Computed values

compound & symmetry & system & theory & remark & result \\
\hline
aqueous [WO2F(OH)(H2O)2] & - & distorted octahedral, singlet & ωB97M-V/SMD//B3LYP-D4 with no outer waters & - & Wiberg bond order from W to F 0.58; lowest Wiberg bond order from W to oxo 1.66; highest Wiberg bond order from W to oxo 1.69; Wiberg bond order from W to hydroxide 0.80; lowest Wiberg bond order from W to water 0.20; highest Wiberg bond order from W to water 0.22 \\
silicon (100) surface in the 2×1 reconstruction with one hydrogen atom at each end of every dimer & - & etch step (*Si)2(*SiH)SiF + HF(g) + H2O(g) → (*Si)2SiF2 + *SiH2 + H2O(g) (HF breaking the Si-Si dimer bond, with H2O as the proton's relay; doped with As; As in place of a subsurface Si, two bonds from the site), lateral cell size: 1.18 nm² & r²SCAN+rVV10 & a state is metallic, and so sensitive to the k-mesh; the saddle covers only part of the step & change in the cell's outward dipole (at the transition state, from the surface before the step) 0.45 e Å; Hirshfeld charge of the reacting F atom (at the transition state) -0.16 e; Hirshfeld charge of the reacting O atom (at the transition state) -0.08 e \\
bare molybdenum(110) & - & reaction MoCl5 → MoCl5* (between the inhibitors) at a full inhibitor layer of 1-octanethiol (bound by OctSH → C8H17S* + ½ H2; 5.9 per nm²), less one molecule per cell,, 10 Pa gas pressure, 1.54 nm² cell & transition-state theory on optB88-vdW//r²SCAN+rVV10 & not checked against measurements; each molecule is taken to wait as the bound ion; from a constrained structure, not a true saddle; the inhibitors move aside, over an unknown barrier; the reference layer relaxed to a lower form; the top may be a constrained point on the way into the layer; with estimated vibrations & log10 of the reaction probability per collision (400 °C) -3.8 \\
polar orthorhombic (Pca21) HfO2 with Sb on 18.8% of the cation sites and compensating vacancies on 4.69% of the O sites & - & stress-free, one quasi-random Hf26Sb6O61 cell & DFT (LDA) & not checked against measurements & mean optical permittivity 5.55 \\
CoSi & P2$_1$3, no. 198 & Zn at the Si position (Zn$_{Si}$) & LAK + defect scattering theory & not checked against measurements; only the initial slope, as a whole at.% may add far less; may not be converged with the cell's size & residual resistivity in the dilute limit 306 μΩ cm per at.% \\
underdense amorphous InGaZnO$_4$ of density 5.53 g/cm³ & - & O atom (neighbours In at 2.10 Å (which has 5 O), In at 2.17 Å (5 O), In at 2.26 Å (6 O), In at 2.35 Å (6 O); 2.31 Å from the defect) at an O vacancy (charge +2; the missing O was bonded to 2 In and 2 Ga; nearest metals In at 2.3 Å, Ga at 2.5 Å, In at 2.6 Å, Ga at 3.0 Å and Ga at 3.3 Å) & HSE06 on r²SCAN geometries & such values missed their lab check; a learned potential made the glass & quadrupole coupling C_Q of ¹⁷O 2.72 MHz; field-gradient asymmetry η 0.81 \\
gaseous WF3Cl2⁻ & - & triplet, anion of: dichlorotrifluorotungsten & ωB97M-V//ωB97X-D3(BJ) & the singlet is spin-contaminated, so the true gap is probably about twice this & electronic energy of the singlet relative to the triplet 0.36 eV \\
GaAs & F$\bar{4}$3m, no. 216 & S_As at the Ga core of the perfect 60° dislocation, Burgers vector 1/2⟨110⟩, line along ⟨110⟩, glide plane (111), core structure: glide set, with a 5/7 ring and a single period, one defect per 16.0 Å of line & DFT-r2SCAN & this method missed its lab check in Si; includes the potential of a charged line, which depends on the cell & binding energy to the dislocation (positive if they attract, Fermi level 0.16 eV above the valence band) 0.38 eV; binding energy to the dislocation (positive if they attract, Fermi level 0.72 eV above the valence band) 0.72 eV \\
SiHMe3 adsorbed on hydroxylated anatase TiO2(001), with 4.7 terminal OH per nm² & - & adsorbed as the whole molecule, 0.78 per square nanometre & ωB97M-V//r²SCAN+rVV10 & not checked against measurements; the real surface's reconstruction is left out & adsorption energy (negative if bound) -0.52 eV \\
amorphous In-Ga-Zn-O (In:Ga:Zn = 1:2:1) & - & O atom (neighbours Ga at 1.83 Å (which has 4 O), Zn at 1.96 Å (5 O), In at 2.14 Å (5 O)), no defects, quench #3, broadening = 1 eV, energy calibrated to expt. ZnO peak & r²SCAN with a full core hole & such values missed their lab check; a learned potential made the glass & onset of the O K-edge absorption (where the cross-section reaches 0.25 Mb) 532.02 eV; centroid of the O K-edge absorption (over 528 to 548 eV) 538.54 eV; peak energy of the O K-edge absorption (1st of 4 peaks) 534.1 eV; peak energy of the O K-edge absorption (2nd of 4 peaks) 536.8 eV; peak energy of the O K-edge absorption (3rd of 4 peaks) 539.8 eV; peak energy of the O K-edge absorption (4th of 4 peaks) 542.4 eV \\
SrPtIn & Pnma & r2SCAN structure, axes b < a < c & r²SCAN + spin-orbit coupling & - & mean Fermi velocity 5.25 ×10⁵ m/s \\
GaN (0001) growth surface, 2×2, with N adatoms and H surface coverage & - & reaction GaCl3(g) + H* → GaCl2* + HCl(g) (exchange with a surface group; the molecule's Cl atom bonds to the surface group's H atom, and the rest of the molecule stays on the surface) at a surface N adatom, 1.05 nm² simulation cell & r²SCAN+rVV10 & the saddle may be that of another motion & Cl-H distance at the transition state (a bond that the reaction forms) 1.31 Å; N-H distance at the transition state (a bond that the reaction breaks) 2.56 Å; Ga-Cl distance at the transition state (a bond that the reaction breaks) 3.61 Å; lower bound on the transition state's imaginary frequency 153 cm-1 \\
monoclinic HfO$_2$ & - & Re at the Hf position (Re$_{Hf}$), total magnetic moment 2 μB for q = -1 and 3 μB for q = -2 & HISS & a lower electronic state was found; one charge is never the lowest (negative U); the spin is unsure; the carrier changes its orbital on the way; one vibration describes it poorly; the host also self-traps holes; from an extrapolated curve; such barriers missed their lab check, and real ones can be far lower & Marcus capture barrier (hole capture at charge -2) 0.81 eV \\
single Sn atom on freestanding pristine monolayer 1T-ZrS$_2$ & - & - & r²SCAN+rVV10 & not checked against measurements; assumes that the spin changes freely & barrier to pass through the sheet from where it lands 4.08 eV \\
Sc-substituted GaN in the zinc blende structure, with a Sc cation site fraction of 8.33% & - & fully relaxed, single Ga$_{44}$Sc$_4$N$_{48}$ SQS & DFT-r2SCAN & the same calculation in HSE06 missed its lab check & calculated band gap (counting any defect levels) 2.40 eV \\
decomposition of adsorbed RuO(hfac) to adsorbed RuO and adsorbed hfac on Ru(0001) & - & hfac: hexafluoroacetylacetonate & RPBE//rev-vdW-DF2 & - & activation barrier from the adsorbed reactant 0.61 eV \\